First-principles data

Calculations on the (11-20) surface of Zn2SSe [R3m] (7.8 Å film) with PBEsol yield an IP of 5.86 eV.

With EAM (force field), we obtain for AgCuAl3 [P3m1] an average volume per atom of 17.2 Å³ per atom.

Calculations on the (11-20) rhombohedral AlInO3 surface [R3c, No. 161] (thickness t = 7.8 Å) with PBE yield an IP of 6.53 eV.

Calculations on the neutral barium self-interstitial in trigonal barium silicide (Si-rich case, periodic cell with 54 atoms) with r2SCAN yield an E_f of 5.44 eV.

With PBEsol, we obtain for the (001) tetragonal GaIn2 surface [I4/mmm, No. 139] (thickness t = 18.9 Å) a work function Φ of 4.07 eV.

With HSEsol, we obtain for the (100) surface of CaHfO2Te [I4mm] (7.6 Å film) a calculated energy band gap of 1.80 eV.

Calculations on rhombohedral Ga4BAs5 [R3m, No. 160] with PBE yield a calculated energy band gap of 0.00 eV.

Calculations on Ga5AlP6 [P3m1] with PBE yield an a-axis length of 3.883 Å and a length of lattice vector c of 19.19 Å.

With PET-OMat-S (machine-learned potential), we obtain for a neutral vacant molybdenum site (13-fold site) in monoclinic Mo8V2Ge3Si3 [C2, No. 5] (pure-element reservoirs, 32-atom supercell) an E_f of 1.36 eV.

Calculations on cuprite-type argentous oxide with revPBE yield a formation energy from the elements of -0.07 eV per atom. In experiments on it, the formation enthalpy is -31 kJ/mol (cubic, 298 K).

With PBE, we obtain for neutral interstitial boron in cubic VCrSr2O6 [Fm-3m, No. 225] (pure-element reservoirs, 40-atom supercell) (remark: doubtful) an E_f of 0.70 eV.

With PBEsol, we obtain for the (110) surface of Fe3MnPtNi [P4mm] (3.6 Å film) a net magnetic moment μ of 2.29 μB/atom.

With PBEsol, we obtain for cubic WFe3 [Fm-3m, No. 225] a DOS within ~0.4 eV of E_F of 0.888 states/eV per atom, a near-E_F spin polarization of 1.57 %, a modulus of rigidity (Hill average) of 78.77 GPa, a VRH Young's modulus of 213.5 GPa, a frequency of the highest optical mode at Γ in the computed cell of 250.7 1/cm and a maximum local spin moment of 2.492 Bohr magnetons.

Calculations on the (10-10) surface of SnGe3 [P-3m1] (3.6 Å film, hydrogen-capped) with r2SCAN yield a nucleus-to-nucleus film thickness excluding hydrogen atoms of 2.275 Å and a minimum interatomic distance excluding H atoms of 2.424 Å.

Calculations on orthorhombic Ni3Ru2Si10 [Immm, No. 71] with r2SCAN yield an average volume per atom of 13.7 Å³ per atom.

Calculations on the (010) monoclinic GeSiN2O surface [Cc, No. 9] (thickness t = 11.3 Å) with PBE0@PBE yield an IP of 7.90 eV.

Calculations on the (0001) trigonal CuAu2 surface [P-3m1, No. 164] (thickness t = 6.6 Å) with WC yield a DOS within ~0.2 eV of E_F of 0.315 states/eV per atom.

With r2SCAN, we obtain for a neutral vacant cadmium site (site 1 of 3) in trigonal ZnCd5O6 [P-3m1, No. 164] (pure-element reservoirs, 36-atom supercell) an E_f of 4.63 eV.

With non-SCC DFTB (tight binding), we obtain for the (001) surface of stishovite (SiO2) [P42/mnm] (4.0 Å film) a specific surface energy of 2.45 J/m². When SiO2 (phase not stated) is measured, the mean surface energy is 0.307 J/m² (silica).

Calculations on the (100) surface of θ-Al2O3 [C2/m] (5.7 Å film) with HSE06@PBE yield an IP of 8.36 eV.

Calculations on a neutral vacant aluminum site in cubic TlAlTi6N2 [Fm-3m, No. 225] (supercell of 40 atoms) with PBE yield a mean outward relaxation of the nearest neighbours around the defect of 0.057 Å and a max. displacement of host atoms of 0.057 Å.

Calculations on the (0001) ilmenite magnesium titanium trioxide surface (thickness t = 9.4 Å) with HSEsol yield a calculated energy band gap of 3.71 eV. Experimentally, bulk MgTiO3 (R-3) has a band gap of 3.7 eV (298 K).

Calculations on trigonal In2PAs [P3m1, No. 156] with PBE (remark: doubtful: it includes the strain energy of another functional's geometry) yield a formation energy from the elements of -0.21 eV per atom.

With PBE, we obtain for the (11-20) trigonal Ga2AsSb surface [P3m1, No. 156] (thickness t = 6.3 Å) an IP of 5.00 eV.

With HSE06@PBE, we obtain for the (001) rutile germanium oxide surface [P4_2/mnm, No. 136] (thickness t = 5.8 Å) an IP of 9.56 eV.

Calculations on a niobium atom occupying a titanium lattice site (site 5 of 6) in monoclinic Ti3N2O3 [Cm, No. 8] (doped with 16.7% niobium) with HSE06 (remark: doubtful) yield a net spin magnetisation per cell of 0.499 Bohr magnetons and a maximum local spin moment of 0.204 Bohr magnetons.

Calculations on a 2D slab of rhombohedral GeBi2S2Te2 [R3m, No. 160] (1L) with rVV10 yield a formation energy from the elements of -0.18 eV per atom.

With PBE, we obtain for Cu5NiAl2 [Pn-3m] (remark: doubtful) an enthalpy of mixing ΔH_mix from the Fm-3m end members Cu3Al and Ni3Al of -17.60 meV/atom.

Calculations on ScIn2Al2GaN6 [Cm] with PET-OMat-S (machine-learned potential) yield a modulus of rigidity (Hill average) of 69.49 GPa, a VRH Young's modulus of 180.5 GPa, a frequency of the highest optical mode at Γ in the computed cell of 709.1 1/cm, an enthalpy of mixing ΔH_mix from the Cm end members ScIn2Ga3N6 and ScIn2Al3N6 of -5.295 meV/atom, an isotropic Poisson ratio (VRH) of 0.298 and a polycrystalline longitudinal sound velocity of 6.909 km s⁻¹.

Calculations on a neutral vacant chromium site in orthorhombic Cr2MoSi6 [C222, No. 21] (supercell of 36 atoms) with PBEsol yield a mean outward relaxation of the nearest neighbours around the defect of -0.036 Å and a max. displacement of host atoms of 0.079 Å.

With PBEsol, we obtain for the (100) surface of LaAgSb2 [P4/nmm] (4.4 Å film) a work function Φ of 4.31 eV.

Calculations on a 2D slab of Re2HfS3Se3 with PBEsol yield an average nearest-neighbor distance ⟨d_NN⟩ of 2.435 Å, a distance between the outermost atomic planes of 3.229 Å, an a-axis length of 5.645 Å, an average nearest-neighbor distance around Hf (CN = 6) of 2.563 Å and an average nearest-neighbor distance around Re (CN = 6) of 2.442 Å.